DFT results

Q: What does ωB97M-V//ωB97X-D3(BJ) give for the gas-phase electron-impact dissociative ionization e + SiFCl<sub>2</sub>Br → SiFClBr⁺ + Cl + 2e (remark: not checked against measurements)?
A: The 0 K thermochemical threshold energy is 12.74 eV.

Q: What does CCSD(T)//ωB97X-D3(BJ) give for the gas-phase dissociative ionization e⁻ + Si2H5 → SiH3SiH + H⁺ + 2 e⁻ (remark: not checked against measurements)?
A: The 0 K thermochemical threshold energy is 16.61 eV.

Q: What does CCSD(T)//ωB97X-D3(BJ) give for the gas-phase ion-pair formation e⁻ + LuMe3 → LuMe2⁺ + CH3⁻ + e⁻ (remark: not checked against measurements)?
A: The 0 K thermochemical threshold energy is 8.70 eV.

Task: estimate the ωB97M-V//ωB97X-D3(BJ) result for the gas-phase dissociative ionization e⁻ + GaHEt → GaEt + H⁺ + 2 e⁻ (remark: not checked against measurements).
Answer: 0 K thermochemical threshold energy 15.07 eV

Task: estimate the PBE0-D3(BJ)//ωB97X-D3(BJ) result for the gas-phase ion-pair formation e⁻ + V(OiPr)3 → V(OiPr)2⁻ + OiPr⁺ (rearranged) + e⁻ (remark: not checked against measurements).
Answer: 0 K thermochemical threshold energy 8.86 eV

Task: estimate the B2GP-PLYP-D3(BJ)//ωB97X-D3(BJ) result for the gas-phase ion-pair formation e⁻ + 1-C4F8 → CF3CF2CFCF⁺ (rearranged) + F⁻ + e⁻ (parent molecule: octafluoro-1-butene) (remark: not checked against measurements).
Answer: 0 K thermochemical threshold energy 9.47 eV

Task: estimate the ωB97M-V//ωB97X-D3(BJ) result for the gas-phase dissociative ionization e⁻ + InF2I → InF2 + I⁺ + 2 e⁻ (remark: not checked against measurements).
Answer: 0 K thermochemical threshold energy 12.85 eV

Task: estimate the B2GP-PLYP-D3(BJ)//ωB97X-D3(BJ) result for the gas-phase electron-impact dissociative ionization e + InF<sub>2</sub>I → InF<sub>2</sub>⁺ + I + 2e (remark: not checked against measurements).
Answer: 0 K thermochemical threshold energy 11.67 eV

Q: What does r²SCAN-D4//ωB97X-D3(BJ) give for the gas-phase dissociative ionization e⁻ + PH2(SiH3) → PH(SiH3) + H⁺ + 2 e⁻ (remark: not checked against measurements)?
A: The 0 K thermochemical threshold energy is 16.93 eV.

Task: estimate the B2GP-PLYP-D3(BJ)//ωB97X-D3(BJ) result for the gas-phase electron-impact dissociative ionization e + CaCl<sub>2</sub> → CaCl⁺ + Cl + 2e (remark: not checked against measurements).
Answer: 0 K thermochemical threshold energy 10.85 eV

Q: What does r²SCAN-D4//ωB97X-D3(BJ) give for the gas-phase dissociative ionization e⁻ + PCl2(OEt) → PCl2 + OEt⁺ (rearranged) + 2 e⁻ (remark: not checked against measurements)?
A: The 0 K thermochemical threshold energy is 9.89 eV.

Q: What does CCSD(T)//ωB97X-D3(BJ) give for the gas-phase ion-pair formation e⁻ + PH2(iPr) → PH(iPr)⁺ (rearranged) + H⁻ + e⁻ (remark: not checked against measurements)?
A: The 0 K thermochemical threshold energy is 10.54 eV.